Simulation summary

Formula  Space group  System  Method  Remark  Result
beta-Li2TiO3  C2/c  +2% biaxial strain in the (100) plane, other dimensions held  rigid-ion Morse (force field)  -  strain-induced change in total energy 5.712 meV/atom; mean in-plane stress σ<sub>∥</sub> (positive = tensile) 4.740 GPa
molybdenum sulfide MoS<sub>2</sub>  -  nanosheet, +2% uniaxial strain along a shortest lattice vector  GGA-PBE  -  strain-induced change in total energy 4.242 meV/atom; σ<sub>2D</sub> (uniaxial, tensile positive) 2.275 N/m
SrHfSb<sub>2</sub>Te<sub>2</sub>  #99  -2.25% biaxial strain in the (100) plane  GGA-PBEsol  doubtful  strain-induced change in total energy 6.525 meV/atom
B<sub>6</sub>N<sub>5</sub>P  #8  -2% biaxial strain in the (010) plane  MACE-MPA-0 (machine-learned potential)  -  strain-induced change in total energy 11.68 meV/atom; mean in-plane stress σ<sub>∥</sub> (positive = tensile) -13.71 GPa
indium gallium selenide In<sub>3</sub>GaSe<sub>4</sub>  #156  +0.5% biaxial strain in the (11-20) plane  MACE-MPA-0+D3(BJ) (machine-learned potential)  -  strain-induced change in total energy 0.272 meV/atom; mean in-plane stress σ<sub>∥</sub> (positive = tensile) 0.296 GPa
W<sub>4</sub>S<sub>3</sub>Se<sub>5</sub>  #8  +1.5% biaxial strain in the (100) plane  CHGNet 0.3.0+D3(BJ) (machine-learned potential)  -  strain-induced change in total energy 5.852 meV/atom; mean in-plane stress σ<sub>∥</sub> (positive = tensile) 3.478 GPa
copper cadmium tin oxide Cu<sub>2</sub>CdSnO<sub>4</sub>  #12  +2% biaxial strain in the (001) plane, other dimensions held  PBE+D3(BJ)  -  strain-induced change in total energy 10.18 meV/atom; mean in-plane stress σ<sub>∥</sub> (positive = tensile) 5.397 GPa
bromellite (BeO)  -  +1.2% biaxial strain in the (0001) plane  SevenNet-l3i5+D3(BJ) (machine-learned potential)  -  strain-induced change in total energy 3.053 meV/atom; mean in-plane stress σ<sub>∥</sub> (positive = tensile) 5.832 GPa
magnesium cobalt germanide MgCo<sub>6</sub>Ge<sub>6</sub>  #191  +1% biaxial strain in the (10-10) plane, other dimensions held  SevenNet-l3i5 (machine-learned potential)  -  strain-induced change in total energy 3.150 meV/atom; mean in-plane stress σ<sub>∥</sub> (positive = tensile) 3.701 GPa
tin silicide Sn<sub>2</sub>Si<sub>3</sub>  #8  +2% biaxial strain in the (001) plane  DFT-LDA  -  strain-induced change in total energy 7.509 meV/atom; mean in-plane stress σ<sub>∥</sub> (positive = tensile) 2.334 GPa
copper aluminum gallium sulfide Cu<sub>2</sub>AlGaS<sub>4</sub>  #82  -1% biaxial strain in the (001) plane  PET-OMAD-S (machine-learned potential)  -  strain-induced change in total energy 1.020 meV/atom; mean in-plane stress σ<sub>∥</sub> (positive = tensile) -0.906 GPa
rock-salt ScN  #225  +3.6% biaxial strain in the (001) plane, other dimensions held  GGA-PBE  -  strain-induced change in total energy 38.96 meV/atom; mean in-plane stress σ<sub>∥</sub> (positive = tensile) 14.23 GPa
tin germanide SnGe<sub>13</sub>  #8  -3% biaxial strain in the (010) plane  GGA-PBE  -  strain-induced change in total energy 19.48 meV/atom; mean in-plane stress σ<sub>∥</sub> (positive = tensile) -4.298 GPa
rock-salt PbS  -  +1.2% uniaxial strain along [001]  PET-OMat-S (machine-learned potential)  -  strain-induced change in total energy 1.302 meV/atom; applied uniaxial stress (σ > 0 for tension) 1.274 GPa
MgZnGaAl3O8  R3m  +0.8% biaxial strain in the (0001) plane  GGA-PBEsol  -  strain-induced change in total energy 1.389 meV/atom; mean in-plane stress σ<sub>∥</sub> (positive = tensile) 3.146 GPa
InGa2AlO6  Cm  +1% biaxial strain in the (001) plane  GGA-PBEsol  -  strain-induced change in total energy 1.983 meV/atom; mean in-plane stress σ<sub>∥</sub> (positive = tensile) 3.058 GPa
hafnium tungsten titanium oxide HfWTi<sub>2</sub>O<sub>8</sub>  #47  +1.6% biaxial strain in the (001) plane  PET-OMat-S (machine-learned potential)  -  strain-induced change in total energy 9.569 meV/atom; mean in-plane stress σ<sub>∥</sub> (positive = tensile) 7.948 GPa
chromium titanium zirconium nitride CrTiZrN<sub>3</sub>  #44  +1% biaxial strain in the (001) plane  MACE-MPA-0 (machine-learned potential)  -  strain-induced change in total energy 2.182 meV/atom; mean in-plane stress σ<sub>∥</sub> (positive = tensile) 3.382 GPa
InGaAl2Se6  #146  +1.12% shear strain between [0001] and [1-100]  PET-OMat-S (machine-learned potential)  -  strain-induced change in total energy 0.146 meV/atom; shear stress τ 0.198 GPa
CdZn5S6  P3m1  -1.5% biaxial strain in the (0001) plane  Stillinger-Weber (force field)  -  strain-induced change in total energy 3.101 meV/atom; mean in-plane stress σ<sub>∥</sub> (positive = tensile) -1.579 GPa
yttrium indium gallium nitride YInGa<sub>4</sub>N<sub>6</sub>  #8  +3.6% biaxial strain in the (010) plane  GFN1-xTB (tight binding)  -  strain-induced change in total energy 15.57 meV/atom; mean in-plane stress σ<sub>∥</sub> (positive = tensile) 5.372 GPa
wurtzite InP  -  +4.5% uniaxial strain along [0001]  GFN1-xTB (tight binding)  -  strain-induced change in total energy 16.68 meV/atom; applied uniaxial stress (σ > 0 for tension) 4.476 GPa
indium gallium telluride In<sub>3</sub>GaTe<sub>4</sub>  -  nanosheet, +1.5% biaxial strain in its plane  GGA-PBE  -  strain-induced change in total energy 2.466 meV/atom; average in-plane stress (tensile positive) 0.783 N/m
copper aluminum titanium oxide CuAlTi<sub>2</sub>O<sub>6</sub>  #146  -0.75% biaxial strain in the (0001) plane  r2SCAN meta-GGA  -  strain-induced change in total energy 1.544 meV/atom; mean in-plane stress σ<sub>∥</sub> (positive = tensile) -3.453 GPa